Calculated properties

* 4H-SiC(0001), with one H on each top Si atom, reaction Si-H* + Ru(tmm)(CO)3 → Si-Ru(CO)3(tmm·H)* (Ru(tmm)(CO)3 = tricarbonyl(trimethylenemethane)ruthenium), 0.98 nm² cell, gas at 10 Pa: transition-state theory on rev-vdW-DF2//r2SCAN+rVV10 (remark: this method missed its lab check on sticking probabilities; on the hexagonally stacked one of this polytype's two terraces; the product can fall back, so it assumes a further step that takes 1 s; with estimated vibrations) log10 of the net turnover frequency in s⁻¹ at 150 °C, neglecting competing reactions -21.8, log10 of the net turnover frequency in s⁻¹ at 250 °C, neglecting competing reactions -17.7, log10 of the net turnover frequency in s⁻¹ at 350 °C, neglecting competing reactions -15.0, log10 of the net turnover frequency in s⁻¹ at 450 °C, neglecting competing reactions -14.2
* a-Al2O3 slab with 7.2 surface OH per nm², reaction Ru(acac)3 → Ru(acac)2* + acac* (Ru(acac)3 = tris(acetylacetonato)ruthenium), in-plane cell area 2.22 nm², pressure of the gas 10 Pa: transition-state theory on r2SCAN+rVV10 (remark: this method missed its lab check on sticking probabilities; a lower, reacted state exists; one patch of a glass that a learned potential made; the slab has a lower form; with estimated vibrations) log10(ν / s⁻¹) of the reaction out of the adsorbed state at 250 °C 12.8, log10 of the rate constant from the adsorbed state in s⁻¹ at 250 °C -5.3
* clean TiN(100) surface, reaction [C7H5O2]* + Ru(tmm)(CO)3 → [C7H5O2]Ru(tmm)(CO)2* + CO (Ru(tmm)(CO)3 = tricarbonyl(trimethylenemethane)ruthenium) at a full inhibitor layer of benzoic acid (bound by PhCOOH → C7H5O2* + ½ H2; 5.6 per nm²), less one molecule per cell,, 1.78 nm² of surface per supercell: optB88-vdW//r2SCAN+rVV10 (remark: not checked against measurements; from a constrained structure, not a true saddle) ΔE_TS (vs. separated reactants) 6.82 eV, E_a from the adsorbed state 7.33 eV
* a-HfO2 slab with 6.7 surface OH per nm², tetrakis(dimethylamido)hafnium adsorbed on a full inhibitor layer of p-toluidine (bound by toluidine + OH* → C7H8N* + H2O; 4.2 per nm²), less one molecule per cell,, 1.19 nm² of surface per supercell: r2SCAN+rVV10 (remark: one patch of a glass that a learned potential made) shortest distance from the molecule's Hf to an inhibitor's H 3.00 Å, precursor Hf height above the top non-hydrogen atom of the undisturbed layer 1.2 Å, Q_Bader(adsorbate) 0.01 e
* bare (110) face of tungsten, reaction [C4H9S]* + MoO2Br2 → Br* + [C4H9S]MoO2Br* at a full inhibitor layer of butanethiol (bound by BuSH → C4H9S* + ½ H2; 6.1 per nm²), less one molecule per cell,, in-plane cell area 1.48 nm², pressure of the gas 10 Pa: transition-state theory on optB88-vdW//r2SCAN+rVV10 (remark: not checked against measurements; from a constrained structure, not a true saddle; the reference layer relaxed to a lower form; the top may be a constrained point on the way into the layer; with estimated vibrations) log k_b (base 10, backward reaction, s⁻¹) at 400 °C -8.8, log10 of the probability of reaction per gas-surface collision at 400 °C -3.3
* a-MoO3 with 4.1 OH/nm² (Mo native oxide model), reaction O-H* + HfCl4 → O-HfCl3* + HCl at a full inhibitor layer of pyridine (bound by pyridine → C5H4N* + H*; 2.0 per nm²), in-plane cell area 1.46 nm², pressure of the gas 10 Pa: transition-state theory on r2SCAN+rVV10 (remark: not checked against measurements; a structure isn't fully relaxed; from a constrained structure, not a true saddle; its electronic state is in doubt; one patch of a glass that a learned potential made; with estimated vibrations) log10 of the net turnover frequency in s⁻¹ at 150 °C, neglecting competing reactions 3.4
* a-SiO2 slab with 4.1 surface OH per nm², HfCl4 adsorbed on a full inhibitor layer of octylphosphonic acid (bound by OctPO3H2 + OH* → PC8H18O3* + H2O; 4.1 per nm²), less one molecule per cell,, 1.45 nm² of surface per supercell: transition-state theory on optB88-vdW//r2SCAN+rVV10 (remark: not checked against measurements; it binds more strongly between the inhibitors; one patch of a glass that a learned potential made; rates may be too high at low temperature; the reference layer relaxed to a lower form; the slab has a lower form; with estimated vibrations) Arrhenius activation energy of molecular desorption at 250 °C 0.65 eV, log10 of the rate constant for non-dissociative desorption in s⁻¹ at 150 °C 8.7, log10 of the rate constant for non-dissociative desorption in s⁻¹ at 250 °C 10.2, log10 of the rate constant for non-dissociative desorption in s⁻¹ at 350 °C 11.2
* OH-terminated disordered RuO2 layer on Ru(0001) at 3.8 OH/nm², modelling native ruthenium oxide, reaction Ru(chd)(CO)3 → C9H7O3Ru* + H* (by C-H scission; Ru(chd)(CO)3 = tricarbonyl(1,3-cyclohexadiene)ruthenium), 1.57 nm² of surface per supercell: r2SCAN+rVV10 (remark: not checked against measurements; one patch of a glass that a learned potential made) ΔE, separated reactants → adsorbed products -1.61 eV
* H-passivated Si(110) with a single H bonded to every outermost Si atom, reaction Si-H* + Ru(dmbd)(CO)3 → Si-Ru(CO)3(dmbd·H)* (Ru(dmbd)(CO)3 = tricarbonyl(2,3-dimethylbutadiene)ruthenium), 1.25 nm² of surface per supercell: ωB97M-V//r2SCAN+rVV10 (remark: not checked against measurements) ΔE, separated reactants → adsorbed products 0.30 eV
* bare (111) face of copper, reaction [C4H10Si]H* + Ru(EtCp)2 → [C4H10Si]Ru(EtCp)* + EtCpH (Ru(EtCp)2 = bis(ethylcyclopentadienyl)ruthenium) at a full inhibitor layer of butylsilane (bound by SiH3(nBu) → SiC4H11* + ½ H2; 6.1 per nm²), in-plane cell area 1.48 nm², pressure of the gas 10 Pa: transition-state theory on r2SCAN+rVV10 (remark: not checked against measurements; from a constrained structure, not a true saddle; the final products' energy is unknown; with estimated vibrations) log10 of the net turnover frequency in s⁻¹ at 150 °C, neglecting competing reactions -115.2, log10 of the net turnover frequency in s⁻¹ at 250 °C, neglecting competing reactions -93.3, log10 of the net turnover frequency in s⁻¹ at 350 °C, neglecting competing reactions -78.4
* uncovered cubic TaN(100) in a distorted form, reaction [C4H12NSi]* + Hf(NMe2)4 → NMe2* + [C4H12NSi]Hf(NMe2)3* (Hf(NMe2)4 = tetrakis(dimethylamido)hafnium) at a full inhibitor layer of bis(dimethylamino)dimethylsilane (bound by SiMe2(NMe2)2 → SiC4H12N* + C2H6N*; 1.3 per nm²), in-plane cell area 1.54 nm², pressure of the gas 10 Pa: transition-state theory on rev-vdW-DF2//r2SCAN+rVV10 (remark: not checked against measurements; from a constrained structure, not a true saddle; its electronic state is in doubt; the ideal slab's distortion is peculiar to this cell; with estimated vibrations) log10 of the rate constant from the adsorbed state in s⁻¹ at 250 °C -25.9
* amorphous Si3N4 with 4.3 NH2 and 4.3 NH per nm², reaction N-H* + MoCl5 → N-MoCl4* + HCl at a full inhibitor layer of butyltrihydroxysilane (bound by Si(nBu)(OH)3 + NH2* → SiC4H11O3* + NH3; 3.4 per nm²), 1.16 nm² cell, gas at 10 Pa: transition-state theory on r2SCAN+rVV10 (remark: not checked against measurements; a higher saddle may lie on the way; from a constrained structure, not a true saddle; its edge-sharing tetrahedra may be unusually reactive; its electronic state is in doubt; one patch of a glass that a learned potential made; the separated products may be too high; the slab has a lower form; with estimated vibrations) log10 of the net turnover frequency in s⁻¹ at 250 °C, neglecting competing reactions -23.5, log10 of the net turnover frequency in s⁻¹ at 400 °C, neglecting competing reactions -18.7, log10 of the net turnover frequency in s⁻¹ at 550 °C, neglecting competing reactions -15.7
* hydroxylated ZrO2(-111) in the monoclinic phase, with 4.5 bridging OH/nm², reaction Si(nPr)(OMe)3 → Si(nPr)(OMe)2* + OMe* (with one of the surface's OH pulled off it and onto the Si; Si(nPr)(OMe)3 = trimethoxy(propyl)silane), 1.33 nm² of surface per supercell: optB88-vdW//r2SCAN+rVV10 (remark: not checked against measurements) ΔE, separated reactants → adsorbed products -1.73 eV
* bare (111) face of platinum, reaction Ru(cymene)(chd) → Ru(chd)* + cymene* (Ru(cymene)(chd) = (1,3-cyclohexadiene)(p-cymene)ruthenium), in-plane cell area 1.07 nm², pressure of the gas 10 Pa: transition-state theory on optB88-vdW//r2SCAN+rVV10 (remark: r2SCAN+rVV10 missed its lab check on sticking probabilities; crowded by its periodic images; from a constrained structure, not a true saddle; its electronic state is in doubt; the adsorbed molecule has a nearly broken bond; the product can fall back, so it assumes a further step that takes 1 s; with estimated vibrations) log10 of the net turnover frequency in s⁻¹ at 150 °C, neglecting competing reactions 1.3, log10 of the net turnover frequency in s⁻¹ at 250 °C, neglecting competing reactions 1.2, log10 of the net turnover frequency in s⁻¹ at 350 °C, neglecting competing reactions 1.1, log10 of the net turnover frequency in s⁻¹ at 450 °C, neglecting competing reactions 1.0
* Si0.5Ge0.5(100) with Si-OH and Ge-H on every dimer, zigzagging between the two sides of the row, reaction Ge-H* + MoO2Cl2 → Ge-(MoO2Cl2·H)*, in-plane cell area 1.22 nm², pressure of the gas 10 Pa: transition-state theory on optB88-vdW//r2SCAN+rVV10 (remark: r2SCAN+rVV10 missed its lab check on sticking probabilities; a lower, reacted state exists; one random arrangement of the alloy; with estimated vibrations) log10 of the rate constant from the adsorbed state in s⁻¹ at 250 °C 7.6
* bare (0001) face of ruthenium, reaction Ru(EtCp)2 → C14H17Ru* + H* (by C-H scission; Ru(EtCp)2 = bis(ethylcyclopentadienyl)ruthenium) at a full inhibitor layer of phenol (bound by phenol → C6H5O* + ½ H2; 2.5 per nm²), in-plane cell area 1.57 nm², pressure of the gas 10 Pa: transition-state theory on r2SCAN+rVV10 (remark: not checked against measurements; the inhibitors move aside, over an unknown barrier; with estimated vibrations) activation energy for reaction out of the adsorbed state from the Arrhenius equation at 250 °C 2.37 eV, log10(ν / s⁻¹) of the reaction out of the adsorbed state at 250 °C 12.8, log10 of the rate constant from the adsorbed state in s⁻¹ at 250 °C -10.0, log k_b (base 10, backward reaction, s⁻¹) at 250 °C 5.5, log10 of the probability of reaction per gas-surface collision at 250 °C -20.1
* Co(0001), with a full layer of H in fcc hollows, Mo(CO)6 adsorbed, 0.84 nm² cell: r2SCAN+rVV10 dipole moment change per cell upon adsorption (positive end outward = positive) 0.03 e Å, ΔWF upon adsorption -0.06 eV, ΔE_ZPE of adsorption 0.01 eV, entropy change on adsorption (harmonic approximation, 250 °C, 1 bar) -162 J/(mol K)